Rb5PaSe5 (rubidium protactinium selenide) (C2/m) by r2SCAN+rVV10 → field gradient Vzz (Pa) 41.1 ×10²¹ V/m², field gradient's asymmetry (Pa) 0.17
HfTiMoZn (P4mm) by r²SCAN → field gradient Vzz (Hf) 5.36 ×10²¹ V/m², field gradient's asymmetry (Hf) 0.00, quadrupole coupling size (Hf) 437 MHz, highest NQR line (Hf) 93.6 MHz, field gradient Vzz (Ti) 1.36 ×10²¹ V/m², field gradient's asymmetry (Ti) 0.00
ordered Na2AgAs0.5P0.5 (Amm2) by r²SCAN → field gradient Vzz (P) -2.14 ×10²¹ V/m², field gradient's asymmetry (P) 0.05
CuVO3F (P-1) by r2SCAN+U → field gradient Vzz (Cu) -17.7 ×10²¹ V/m², field gradient's asymmetry (Cu) 0.19, quadrupole coupling size (Cu) 94.1 MHz, highest NQR line (Cu) 47.4 MHz, field gradient Vzz (V) 4.50 ×10²¹ V/m², field gradient's asymmetry (V) 0.25
Na2CeSc2Se6 (C2/m) by r2SCAN+rVV10 → field gradient Vzz (Sc) 0.23 ×10²¹ V/m², field gradient's asymmetry (Sc) 0.42, quadrupole coupling size (Sc) 1.20 MHz, highest NQR line (Sc) 0.253 MHz
K4H3Cl (Cmmm) by r2SCAN+rVV10 → field gradient Vzz (Cl) -0.56 ×10²¹ V/m², field gradient's asymmetry (Cl) 0.93, quadrupole coupling size (Cl) 1.11 MHz, highest NQR line (Cl) 0.627 MHz
LaPdGe2 (lanthanum palladium germanide) (Immm) by r²SCAN → field gradient Vzz (Pd) 4.69 ×10²¹ V/m², field gradient's asymmetry (Pd) 0.88, quadrupole coupling size (Pd) 74.8 MHz, highest NQR line (Pd) 20.2 MHz
Na4ScIn3Si8O24 (C2) by r²SCAN → field gradient Vzz (Sc) 1.27 ×10²¹ V/m², field gradient's asymmetry (Sc) 0.06, quadrupole coupling size (Sc) 6.73 MHz, highest NQR line (Sc) 1.44 MHz
Ca-Ni compound CaNi5 (P6/mmm) by r²SCAN → field gradient Vzz (Ca) 2.42 ×10²¹ V/m², field gradient's asymmetry (Ca) 0.00, quadrupole coupling size (Ca) 2.39 MHz, highest NQR line (Ca) 0.511 MHz
Li2CeO3 (lithium cerium oxide) (Cmmm) by r²SCAN → field gradient Vzz (Li) 0.172 ×10²¹ V/m², field gradient's asymmetry (Li) 0.90, quadrupole coupling size (Li) 0.167 MHz, highest NQR line (Li) 0.094 MHz, field gradient Vzz (Ce) -20.0 ×10²¹ V/m², field gradient's asymmetry (Ce) 0.93
Ag3UCl2F6 (C2/m) by r2SCAN+U → field gradient Vzz (Cl) -9.99 ×10²¹ V/m², field gradient's asymmetry (Cl) 0.57, quadrupole coupling size (Cl) 19.7 MHz, highest NQR line (Cl) 10.4 MHz
Ra2NiTe3O12 (R-3m) by r2SCAN+U → field gradient Vzz (Ra) 3.37 ×10²¹ V/m², field gradient's asymmetry (Ra) 0.00, field gradient Vzz (Ni) 1.06 ×10²¹ V/m², field gradient's asymmetry (Ni) 0.01, quadrupole coupling size (Ni) 4.16 MHz, highest NQR line (Ni) 2.08 MHz
Zn4MnTe5 (zinc manganese telluride) (Cm) by r2SCAN+rVV10 → field gradient Vzz (Mn) -0.70 ×10²¹ V/m², field gradient's asymmetry (Mn) 0.08, quadrupole coupling size (Mn) 5.57 MHz, highest NQR line (Mn) 1.67 MHz
ZrFeRu2C (zirconium iron ruthenium carbide) (P4/mmm) by r²SCAN → field gradient Vzz (Ru) -5.56 ×10²¹ V/m², field gradient's asymmetry (Ru) 0.40, quadrupole coupling size (Ru) 61.9 MHz, highest NQR line (Ru) 18.0 MHz, field gradient Vzz (C) 0.01 ×10²¹ V/m²
CaPbSe2 (calcium lead selenide) (P4/mmm) by r2SCAN+rVV10 → field gradient Vzz (Ca) 0.034 ×10²¹ V/m², field gradient's asymmetry (Ca) 0.00, quadrupole coupling size (Ca) 0.034 MHz, highest NQR line (Ca) 0.007 MHz, field gradient Vzz (Pb) 0.33 ×10²¹ V/m², field gradient's asymmetry (Pb) 0.00
EuPd2Si2 (europium palladium silicide) (I4/mmm) by r²SCAN → field gradient Vzz (Eu) -1.29 ×10²¹ V/m², field gradient's asymmetry (Eu) 0.01, quadrupole coupling size (Eu) 28.1 MHz, highest NQR line (Eu) 8.44 MHz, field gradient Vzz (Pd) 1.12 ×10²¹ V/m², field gradient's asymmetry (Pd) 0.02